At the HSE06 ΔSCF on r2SCAN geometries level, Lu on Hf's site in monoclinic HfO2 (P21/c) (charge -1, atom: O with 2 Hf at 2.00 to 2.08 Å and 1 Lu at 2.14 Å, 2.1 Å from the defect) (remark: such values missed their lab check) shows an oxygen 1s core-electron binding energy minus its value at the same site in the defect-free lattice of -0.58 eV and an O 1s core-level shift with respect to the site-averaged pristine bulk value of -0.84 eV.
At the rev-vdW-DF2 on r2SCAN+rVV10 geometries level, one triplet O2 molecule in amorphous Ta2O5 (at one cell's bottleneck, centred 2.19 Å from the nearest atom of the undisturbed glass, closest contact O to O 2.29 Å) (remark: not checked against measurements; a learned potential made the glass; bonds of the glass change; the search can miss sites where the gas takes an electron or reacts; the gas only turns or shifts at the saddle; the top is approximate, as no saddle converged) shows a gas permeation barrier, taken as the maximum insertion energy along the easiest path through the glass with respect to the free gas of 2.15 eV and an energy barrier for diffusion along the easiest path through the glass (highest point minus lowest-energy site) of 1.97 eV.
At the hybrid DFT (HSE06) level, a nearest-neighbor $\mathrm{Sn_{Ga}}$–$\mathrm{H_{i}}$ pair in hexagonal gallium(III) nitride (charge +1, spin 1/2, about Cs symmetry, nucleus: Sn with 3 N at 2.07 to 2.08 Å, part of the defect and with the most spin) (remark: this charge is never the stable one) shows a net unpaired spin inside the atomic Voronoi polyhedron of 0.393 electrons, a l = 0 projected spin population in the atom's PAW sphere of 0.228 electrons, a p-orbital spin population in the atom's PAW sphere of 0.146 electrons, an integrated d spin density inside the atomic PAW sphere of 0.001 electrons and a f-orbital spin population in the atom's PAW sphere of 0.014 electrons.
At the r2SCAN+rVV10 level, a shorted metal-ferroelectric-metal structure of Pca2_1 ZrO$_2$(001) with Pt(110) as top and bottom electrodes (8 cation planes thick, fcc Pt strained to fit the film, abrupt single-domain model, polarization counted from cubic fluorite, polarized from bottom to top, with one O moved from the film's outermost layer into the electrode at the top interface, one per 80 Å², neutral cell, planes counted from the interface that the polarization points away from) (remark: not checked against measurements; the electrode is strained by up to 5.3%; an electrode reconstructed; the defect may be spread over several sites) shows an average cation Bader charge in cation layer 1 of 2.62 e, an average cation Bader charge in cation layer 2 of 2.68 e, an average cation Bader charge in cation layer 3 of 2.68 e, an average cation Bader charge in cation layer 4 of 2.68 e, an average cation Bader charge in cation layer 5 of 2.68 e and an average cation Bader charge in cation layer 6 of 2.68 e.
According to DFT-PBEsol, a single Pt adatom on clean MgO(100) (remark: the same calculation in r2SCAN+rVV10 missed its lab check on barriers) has an activation energy for adatom hopping along the easiest direction of 1.009 eV.
At the HISS level, O-deficient site (V_O) with 2 F added, close to the monoclinic HfO$_2$(001)/a-SiO$_2$ interface (0.6 Å into the amorphous SiO2 from interface 1) (remark: one site in one model; a metastable level in HSE06; involves a charge at which the stack's own anions bond to each other; the same calculation in HSE06 missed its lab check) shows an ε(+2/+1) − E$_{VBM}$ (monoclinic HfO$_2$) of 1.76 eV.
At the r2SCAN ΔSCF level, Mg on Hf's site next to Ti on Hf's site in HfZrO4 (Pc) (polar orthorhombic phase, Hf and Zr in alternate (001) planes, charge 0, atom: Mg with 7 O at 2.00 to 2.56 Å, part of the defect) (remark: such values missed their lab check, which had only other elements; the frozen core may make Mg's shifts 10 to 20% too large) shows a Mg 2p core-level binding energy shift relative to substitutional Mg on the Hf site in charge state -2 of 0.26 eV, an initial-state component of the Mg 2p XPS chemical shift, referenced to magnesium substituting for hafnium in the -2 charge state of 0.28 eV and a final-state screening term in ΔE$_B$(Mg 2p) relative to Mg_Hf(q = -2) of -0.02 eV.
At the RPBE//rev-vdW-DF2 level, the dissociation of adsorbed Al(C$_2$H$_5$)$_3$ into adsorbed Al(C$_2$H$_5$)$_2$ and C$_2$H$_5$ on the Al-terminated Al$_3$Ta(110) surface precovered with 17.2 aluminum atoms per nm² (1.4 nm² cell) (remark: the surface itself rearranges; the clean surface's value is doubtful) shows a transition-state destabilization relative to the clean surface, both energies referenced to the gas (positive = less stable) of 0.52 eV.
At the r2SCAN ΔSCF level, a Zn atom (with a share of the trapped electrons; neighbours O at 1.94, 1.97 and 2.01 Å; nearest metal In at 2.88 Å; 4.53 Å from the defect) at interstitial H (charge -1; as a hydroxyl; nearest metals Zn at 2.5 Å, In at 2.7 Å, In at 2.9 Å, In at 2.9 Å and In at 3.1 Å) in amorphous In-Zn mixed oxide with a molar In-to-Zn ratio of 5:1 (remark: not checked against measurements; a learned potential made the glass; it may ionize in a larger cell; metals trap two of the electrons, and in HSE06 such forms are almost never as stable as charge +1; includes a lasting rearrangement of the glass; without the cell's charged background, about 0.2 eV higher per unit of positive charge) shows a Zn 2p core-level shift (CLS) from the mean Zn binding energy in the pristine film of -0.17 eV.
At the optB88-vdW//rev-vdW-DF2 level, the bond-breaking step CH$_3$CH$_2$I* → CH$_2$CH$_2$I* + H* on iodine-precovered ruthenium (0001), 4.9 I nm⁻² (1.02 nm² cell) (remark: the same calculation in rev-vdW-DF2 missed its lab check on clean surfaces' barriers; the clean surface's value is doubtful) shows a transition-state destabilization relative to the clean surface, both energies referenced to the gas (positive = less stable) of 1.70 eV.
At the RPBE//rev-vdW-DF2 level, the reaction Ir(C2H4)2(acac)(g) + 21/4 O2(g) → Ir(s) + 2 C2H4(g) + 4 CO2(g) + CO(g) + 7/2 H2O(g) (acac: acetylacetonate) (remark: this method missed its lab check, putting depositions too far uphill) shows an electronic energy of reaction of -20.82 eV, a reaction free energy at 200 °C with each gas at 1 bar of -23.87 eV, a reaction free energy at 300 °C with each gas at 1 bar of -24.49 eV and a reaction free energy at 400 °C with each gas at 1 bar of -25.10 eV.
At the r2SCAN+rVV10//rev-vdW-DF2 level, PH$_2$* dissociating to PH* + H* on Al/Cu-terminated θ-CuAl$_2$(101) (remark: not checked against measurements) shows a ΔE$_{rxn}$ (species adsorbed separately) of -0.28 eV.
At the r2SCAN-D4/SMD//B3LYP-D4 level, silicon oxidation by aqueous H$_2$O$_2$ in the cluster approximation (Si-Si bond of Si(SiH$_3$)F$_2$-SiH$_3$) (no further explicit waters, etchant at 1 mol/L, one-step oxidation) (remark: this method missed its lab check) shows a ΔG(separated reactants → reactant complex) at 25 °C of 23.6 kJ mol⁻¹ and a Gibbs free energy of the product complex relative to the separated reactants at 25 °C of -525.2 kJ mol⁻¹.
According to B2GP-PLYP-D3(BJ)//ωB97X-D3(BJ), the gas-phase dissociation Pt(MeCp)HMe2 → Pt(MeCp)Me2 + H (remark: not checked against measurements) has a bond dissociation energy (BDE) at 0 K of 2.87 eV.
According to r2SCAN on HSE06 geometries, C on Ge's site next to a vacancy of Ge in diamond-cubic Ge (Fd-3m) (at the measured lattice, charge -1, spin 1/2, about Cs symmetry, nucleus: Ge with 4 Ge at 2.44 to 2.45 Å, 6.43 Å from the atom with the most spin) (remark: sensitive to the k-mesh; the isotropic part lacks core polarization) has an isotropic ⁷³Ge hyperfine constant of -2.38 MHz and a uniaxial part (A∥ − A$_{iso}$)/2 of the Ge-73 hyperfine tensor of -0.69 MHz.
At the PBEsol on HSE06 geometries level, a nearest-neighbor $\mathrm{Bi_{Si}}$–$\mathrm{Si_{i}}$ pair in c-elemental silicon (charge 0, spin 1/2, about Cs symmetry, nucleus: Si with 3 Si at 2.29 to 2.34 Å and 1 Bi at 2.53 Å, part of the defect, 2.53 Å from the atom with the most spin) shows a net unpaired spin inside the atomic Voronoi polyhedron of 0.009 electrons.
At the DFT (r2SCAN) level, cleavage fracture on a (001) plane decorated with Ta_Mo substitutional defects in moly disilicide (I4/mmm, No. 139) (C11b structure, 2.44 Ta per nm² or 1 per 4 primitive cells of the plane, neutral cell, cut between atomic planes 1.33 Å apart, with Si outermost on both sides, with Ta on the relaxed surface after cleaving) shows a work function (of the face with Ta) of 4.35 eV.
At the harmonic transition-state theory on rev-vdW-DF2 level, the surface reaction H$_2$O* + Cl* → HCl* + OH* on the Al-terminated Ni$_2$Al$_3$(10$\bar{1}$1) surface (remark: this method missed its lab check on barriers) shows a common logarithm of the rate constant of the back reaction in s⁻¹ per site, at 300 °C and unit coverages of 12.1.
At the r2SCAN ΔSCF on r2SCAN+rVV10 geometries level, a Hf atom (bonded to 4 O, and to O of the surface) of intact adsorbed Hf(OiPr)4 on a-SiO$_2$ (4.1 OH/nm²) (coverage 0.34 per nm²) (remark: its lab check passed, but had no case like this; one small patch, and a learned potential made the glass; the surface is metastable, as it has a lower form; its calibration, in a metal, may not carry over; at best metastable, as a reacted form is lower; less sure for a transition metal in a compound) shows a BE(Hf 4f7/2) relative to E$_{vac}$ of the surface prior to adsorption (single-line experimental calibration) of 21.39 eV.
According to DFT (r2SCAN), an In atom (bonded to 5 O; 3.73 Å from the defect) at an O vacancy with one H 4.0 Å away (charge -1; as H on metal; the missing O was bonded to 2 Ga and 2 Zn; the metals nearest to the vacant site are Ga at 1.3 Å, Zn at 1.8 Å, Zn at 2.0 Å, Zn at 3.1 Å and Ga at 3.6 Å) in amorphous In-Ga-Zn oxide (In:Ga:Zn = 1:3:6) (remark: not checked against measurements; a learned potential made the glass; metals trap two of the electrons, and in HSE06 such forms are almost never as stable as charge +1; includes a lasting rearrangement of the glass; without the cell's charged background, about 0.2 eV higher per unit of positive charge; with the core hole its sign may differ) has an In 1s BE shift (initial state only) vs. mean In BE of the defect-free film of 0.15 eV and an initial-state ΔBE(In 1s) vs. the same atom without the defect of 0.10 eV.
According to rev-vdW-DF2 on r2SCAN+rVV10 geometries, the reaction Si-O + H2 → Si-H + H-O of one molecule with one Si-O bond in MgSiO$_3$ with an amorphous structure (at one 1.68 Å bond picked as typical, with the attacked Si bonded to 4 O, and the leaving O to 2 Si and 1 Mg at angles of 90° and 154° to the bond) (remark: barely checked against measurements; a learned potential made the glass; probably about 0.2 eV too low, to judge by coupled cluster on molecules; the search is unsure in glasses with a metal) has an E(TS) − E(free molecule) − E(empty glass) of 2.41 eV and a ΔE‡ relative to the molecule's lowest minimum beside the bond of 2.44 eV.
According to harmonic transition-state theory on optB88-vdW//rev-vdW-DF2, the loss of one H atom from adsorbed CHCHCCHCH$_2$CHC to the Pt(111) surface, leaving CCHCH$_2$CHCCHC* and H* (remark: the same calculation in rev-vdW-DF2 missed its lab check on barriers) has a log10 of the forward rate constant in s⁻¹ at 200 °C of 4.1, a log10 of the forward rate constant in s⁻¹ at 300 °C of 5.7, a log10 of the forward rate constant in s⁻¹ at 400 °C of 6.8 and a common logarithm of the rate constant of the back reaction in s⁻¹ per site, at 300 °C and unit coverages of 7.3.
At the r2SCAN+rVV10 level, a lone Ta adatom at a square-microfaceted A step on Al(111) (remark: this method missed its lab check on barriers; the adatom is metastable, as it's lower once it enters or rearranges the surface; it may sink or react before it hops) shows an energy barrier for adatom hops across the upper terrace of 0.110 eV, an activation energy for adatom hopping along the foot of the step of 0.522 eV, a hopping barrier for interlayer transport down the step, measured from the upper-edge site of 1.453 eV, an additional step-edge barrier for hopping down, taken as descent saddle energy minus terrace saddle energy of 1.186 eV, an E$_a$ for step descent by exchange (initial state at the upper step edge) of 0.022 eV and a Schwoebel barrier for exchange at the step edge (descent saddle less terrace saddle) of -0.246 eV.
According to hybrid DFT (HSE06), a near-interface H-decorated C_Si defect in the polar-face SiO$_2$/4H-SiC stack (6.4 Å into the 4H-SiC from interface 2, the C face, (000-1), of 4H-SiC against SiO2) (remark: one site in one model; the passivant doesn't stay bonded at the defect; this method missed its lab check) has a (+1/0) charge transition level above the VBM of 4H-SiC of 1.51 eV and a (0/-1) charge transition level above the VBM of 4H-SiC of 2.65 eV.
At the optB88-vdW on rev-vdW-DF2 geometries level, an ordered monolayer of the sulfonic acid C12H26O3S (R-SO3H → RSO3* + ½ H2, R = dodecyl) on pristine RuAl(110) (remark: this kind of calculation missed its lab check; r2SCAN+rVV10's magnetism here may be an artefact) shows a surface coverage giving the lowest energy per molecule, out of 3.19 and 3.99 of 3.19 molecules/nm².
At the r2SCAN on r2SCAN+rVV10 geometries level, the adsorbed product of the step O-H* + Ti(NMe2)4 → O-Ti(NMe2)3* + HNMe2 on hydroxylated bixbyite In$_2$O$_3$(111) surface with 3.4 bridging OH groups per nm² (coverage 0.56 per nm²) (remark: the product may have lower forms) shows a change in the vacuum energy level from the adsorbate-free to the adsorbate-covered surface of -0.30 eV.
According to hybrid DFT (HSE06), Zn on Al's site next to Zn on Al's site in wurtzite AlN (P63mc) (charge -1, spin 1/2, about Cs symmetry, nucleus: Zn with 4 N at 1.97 to 2.10 Å, part of the defect, 2.1 Å from the atom with the most spin) (remark: the isotropic part lacks core polarization) has an isotropic hyperfine coupling constant of ⁶⁷Zn of -39.1 MHz and a ⁶⁷Zn anisotropic hyperfine constant b (A∥ = a + 2b) of 7.54 MHz.
According to RPBE on r2SCAN geometries, Hf_i in amorphous Ni$_{50}$Ta$_{50}$ (relaxed from the largest voids, mean over sites) (remark: the same calculation in r2SCAN missed its lab check; a learned potential made the glass; other atoms move most in some hops; single hops understate the barrier to diffusion) has an energy barrier of the most facile single hop of 1.61 eV.
At the DD-PBE0 on r2SCAN geometries level, an extra Co atom in amorphous Ta2O5 (charge +3, Fermi level at mid-gap, mean over cells' lowest sites) (remark: not checked against measurements; a learned potential made the glass) shows a solution energy relative to an isolated Co atom of -4.23 eV.
According to LAK on r2SCAN geometries, an O atom (bonded to 4 Zn; 3.47 Å from the defect) at interstitial H (charge -1; as a hydroxyl; nearest metals Zn at 2.3 Å, Zn at 2.3 Å, Zn at 2.4 Å, Zn at 2.4 Å and Zn at 2.5 Å) in amorphous Ga-Zn oxide (Ga:Zn = 1:5) (remark: such values missed their lab check; a learned potential made the glass; it may ionize in a larger cell; metals trap two of the electrons, and in HSE06 such forms are almost never as stable as charge +1; includes a lasting rearrangement of the glass) has a C_Q(¹⁷O) of 2.78 MHz.
According to hybrid DFT (HSE06), an O vacancy with added H near the interface of HfO2/SiO2 on Si(001) (model 2) (0.8 Å into the amorphous SiO2 from interface 1, the upper (001) face of Si against SiO2) (remark: one site in one model; shallow levels aren't counted; the passivant doesn't stay bonded at the defect; its depth differs with its charge) has an equilibrium charge state at E$_F$ = E$_{VBM}$ of Si of 1 e and a stable charge q with the Fermi energy at the bottom of the Si conduction band of -1 e.
According to rev-vdW-DF2//r2SCAN+rVV10, MoO2Cl2 adsorbed on fluorinated anatase TiO2(001), with 4.7 terminal F per nm² (coverage 0.78 per nm², intact) (remark: not checked against measurements; the real surface's reconstruction is left out) has an E$_{ad}$ (negative values indicate attraction to the surface) of -1.05 eV.